First-principles data

Nb2ZnC (#194), -1% (10-10) biaxial strain; PET-OMat-S (machine-learned potential); V/N: 14.7 Å^3/atom
MgZn4Se3Te2 (#160), +2% (0001) biaxial strain; DFT (LDA); E(ε) − E(0): 6.850 meV per atom; average in-plane stress (σxx + σyy)/2 (tensile > 0): 2.123 GPa
zircon-type ZrSiO4, -1% (110) biaxial strain; DFT-PBEsol; E(ε) − E(0): 2.347 meV per atom; average in-plane stress (σxx + σyy)/2 (tensile > 0): -3.253 GPa
PdPtGe2 (#31); DFT-r2SCAN; mass per unit volume: 11.39 g/cm^3; mean NN distance: 2.486 angstrom; unit cell dimension a: 3.655 angstrom; unit-cell edge length b: 5.756 angstrom; unit cell dimension c: 6.191 angstrom; mean nearest-neighbour (NN) distance of platinum for a coordination number of 10: 2.743 angstrom